Computed values

## initially bare α-quartz SiO2(0001), closed by siloxane bridges, after adsorbing 7.0 HBr per nm², removal of one surface atom as H2O(g), 1.44 nm² cell
r2SCAN+rVV10 results
remark: not checked against measurements; a rebuilt layer, which a real surface needn't reach; an upper bound
energy of removal at the most favourable site found, using surface ligands where any are needed: 0.69 eV

## non-crystalline InGaZnO₄ formed by cooling at 270 kelvin per picosecond, O atom (bonded to 2 In, 1 Ga and 1 Zn; 3.70 Å from the defect) at interstitial H (charge -1; as H on metal; nearest metals Ga at 1.6 Å, Zn at 2.3 Å, Zn at 2.5 Å, In at 3.1 Å and Ga at 3.1 Å)
r²SCAN results
remark: not checked against measurements; a learned potential made the glass; usually not the lowest form at this charge; without the cell's charged background, about 0.2 eV higher per unit of positive charge; with the core hole its sign may differ
initial-state O 1s binding energy relative to the average for oxygen in the defect-free film: -0.28 eV
initial-state contribution to the O 1s binding energy shift, referenced to the same atom with no defect present: -0.18 eV